Simulation summary

Crystal  Space group  Theory  Energy of mixing from MgZnGe2O6 and MgZnSi2O6 in the R3 structure [meV/atom]
MgZnSiGeO6  R3  DFT-PBE  5.882